Calculated properties

| Compound | Case | Functional | Remark | Result |
|---|---|---|---|---|
| a-InGaZnO (In:Ga:Zn = 2:1:3) | O atom (bonded to 2 In, 1 Ga and 1 Zn; 2.88 Å from the defect) at an O vacancy holding one H (charge -1; as H on metal; the missing O was bonded to 2 In and 2 Zn; nearest metals Zn at 1.8 Å, Zn at 1.9 Å, In at 2.4 Å, In at 3.1 Å and Zn at 3.5 Å) | r2SCAN | not checked against measurements; a learned potential made the glass; the structure isn't a minimum in HSE06; it may ionize in a larger cell; metals trap two of the electrons, and in HSE06 such forms are almost never as stable as charge +1; without the cell's charged background, about 0.2 eV higher per unit of positive charge; with the core hole its sign may differ | initial-state O 1s core-level shift (CLS) from the mean O binding energy in the defect-free film -0.02 eV; initial-state ΔBE(O 1s) vs. the same atom without the defect 0.15 eV |
| Al2O3/Si(001) | O atom (bonded to 3 Al at 1.85 to 1.96 Å; 2.8 Å from the defect's centre; 6.0 Å into the amorphous Al2O3 from the interface) at an O vacancy (charge 0; 3.8 Å into the amorphous Al2O3 from the interface) in a stack | HSE06 ΔSCF | atoms' shifts narrowly missed their lab check; one small model of the interface; includes a wider rearrangement of the stack | EB(O 1s, with defect) − EB(O 1s, same atom without defect) 0.46 eV |